Calculations on a neutral O vacancy (VO) (site 3 of 6) in Mg3Ga2O6 (R3m) (33 atoms/cell) with GGA-PBEsol yield a calculated widest band gap in the vicinity of the Fermi level of 1.816 eV and a calculated energy separation between the highest filled and lowest empty states of 1.816 eV.